C1 Ge2 Si2 Sn1(100) (#44), thickness t = 3.8 Å by DFT-LDA → γ$_{surf}$ 1.00 J m-2
Al2 As1 Ga1 N2(100) (#4), thickness t = 10.3 Å by GGA-PBE → E$_{vac}$ − E$_{VBM}$ 5.37 eV